Calculated properties

r2SCAN meta-GGA run on Y2Au2Al3 (C2/m) finished: EFG tensor eigenvalue V_zz for Y = -3.22 ×10²¹ V/m², η of the EFG at Y = 0.99
r2SCAN meta-GGA run on V2RhIr9 (P4/mmm, tetragonal) finished: EFG tensor eigenvalue V_zz for V = -0.47 ×10²¹ V/m², η of the EFG at V = 0.00, V NQCC (absolute value) = 0.589 MHz, frequency of the uppermost V NQR line = 0.126 MHz
r²SCAN+rVV10 run on Rb2CuAlP2 (Ibam, orthorhombic) finished: EFG tensor eigenvalue V_zz for P = 0.57 ×10²¹ V/m², η of the EFG at P = 0.20
r²SCAN+rVV10 run on Y6As2Te3Se (C2/m) finished: EFG tensor eigenvalue V_zz for As = 0.49 ×10²¹ V/m², η of the EFG at As = 0.49, As NQCC (absolute value) = 3.65 MHz, frequency of the uppermost As NQR line = 1.90 MHz, EFG tensor eigenvalue V_zz for Se = -0.61 ×10²¹ V/m², η of the EFG at Se = 0.55
r2SCAN meta-GGA run on Ba3Ir4In4 (I-43m, cubic) finished: EFG tensor eigenvalue V_zz for Ba = -19.3 ×10²¹ V/m², η of the EFG at Ba = 0.00, Ba NQCC (absolute value) = 110 MHz, frequency of the uppermost Ba NQR line = 55.1 MHz, EFG tensor eigenvalue V_zz for In = -21.3 ×10²¹ V/m², η of the EFG at In = 0.00
r2SCAN meta-GGA run on Zr2MoIr (P4/mmm) finished: EFG tensor eigenvalue V_zz for Zr = 1.75 ×10²¹ V/m², η of the EFG at Zr = 0.67, Zr NQCC (absolute value) = 7.46 MHz, frequency of the uppermost Zr NQR line = 2.09 MHz, EFG tensor eigenvalue V_zz for Mo = -5.35 ×10²¹ V/m², η of the EFG at Mo = 0.00
r2SCAN meta-GGA run on MnCoGe4 (I4/m) finished: EFG tensor eigenvalue V_zz for Co = -1.09 ×10²¹ V/m², η of the EFG at Co = 0.00, Co NQCC (absolute value) = 11.1 MHz, frequency of the uppermost Co NQR line = 2.37 MHz, EFG tensor eigenvalue V_zz for Ge = -5.64 ×10²¹ V/m², η of the EFG at Ge = 0.82
r2SCAN meta-GGA run on GaAlAsP (R3m, rhombohedral) finished: EFG tensor eigenvalue V_zz for Ga = 0.56 ×10²¹ V/m², η of the EFG at Ga = 0.00, Ga NQCC (absolute value) = 2.34 MHz, frequency of the uppermost Ga NQR line = 1.17 MHz, EFG tensor eigenvalue V_zz for Al = -0.26 ×10²¹ V/m², η of the EFG at Al = 0.00
r²SCAN+U run on Ba2LaTi3O9 (Cmmm, orthorhombic) finished: EFG tensor eigenvalue V_zz for Ba = -2.19 ×10²¹ V/m², η of the EFG at Ba = 0.44, Ba NQCC (absolute value) = 12.5 MHz, frequency of the uppermost Ba NQR line = 6.46 MHz, EFG tensor eigenvalue V_zz for La = 5.33 ×10²¹ V/m², η of the EFG at La = 0.39
r²SCAN+U+rVV10 run on Ag5NiBr8 (Immm) finished: EFG tensor eigenvalue V_zz for Ni = 1.49 ×10²¹ V/m², η of the EFG at Ni = 0.13, Ni NQCC (absolute value) = 5.84 MHz, frequency of the uppermost Ni NQR line = 2.93 MHz
r2SCAN meta-GGA run on Y2CoNiGe4 (Amm2, orthorhombic) finished: EFG tensor eigenvalue V_zz for Co = -0.40 ×10²¹ V/m², η of the EFG at Co = 0.78, Co NQCC (absolute value) = 4.05 MHz, frequency of the uppermost Co NQR line = 0.810 MHz, EFG tensor eigenvalue V_zz for Ni = -1.22 ×10²¹ V/m², η of the EFG at Ni = 0.13
r²SCAN+U+rVV10 run on K2Mn2Br7 (P-1, triclinic) finished: EFG tensor eigenvalue V_zz for K = 1.46 ×10²¹ V/m², η of the EFG at K = 0.98, K NQCC (absolute value) = 2.14 MHz, frequency of the uppermost K NQR line = 1.23 MHz, EFG tensor eigenvalue V_zz for Mn = -4.59 ×10²¹ V/m², η of the EFG at Mn = 0.97